Cu$_3$GeO$_4$ (No. 12) by r2SCAN+rVV10 → electronic density of states near the Fermi level (within about 0.4 eV) 0.381 states/eV per atom
WIr3O8 (Cmmm) by PBE → electronic density of states near the Fermi level (within about 0.4 eV) 0.439 states/eV per atom
In$_2$Al$_4$PAs$_5$ (No. 156), [1$\bar{1}$00]–[11$\bar{2}$0] shear strain: +3.6% by PBEsol → electronic density of states near the Fermi level (within about 0.4 eV) 0.305 states/eV per atom, strain energy per atom 1.915 meV/atom, tangential stress 0.961 GPa
La5Si5I3 (C2/m), -3% biaxial strain in the (001) plane by PBEsol → electronic density of states near the Fermi level (within about 0.4 eV) 0.373 states/eV per atom, strain energy per atom 12.98 meV/atom, average in-plane stress (σ$_{xx}$ + σ$_{yy}$)/2 (tensile > 0) -2.511 GPa
TaNb3S8 (P2/m) by LDA → electronic density of states near the Fermi level (within about 0.4 eV) 0.485 states/eV per atom
SnSi$_5$C$_2$Ge$_4$ (No. 6), ε$_{biax}$ = -1.5% in the (001) plane by PBEsol → electronic density of states near the Fermi level (within about 0.4 eV) 0.204 states/eV per atom, average in-plane stress (σ$_{xx}$ + σ$_{yy}$)/2 (tensile > 0) -2.892 GPa
ZrTa$_2$W$_3$C$_6$ (No. 8), under uniaxial strain of +1.6% in the [010] direction, other dimensions fixed by PBE → electronic density of states near the Fermi level (within about 0.4 eV) 0.382 states/eV per atom, strain energy per atom 4.654 meV/atom, σ$_{uniaxial}$ (tensile > 0) 8.597 GPa
V$_2$TaTiC$_4$ (No. 13) by r2SCAN → electronic density of states near the Fermi level (within about 0.4 eV) 0.407 states/eV per atom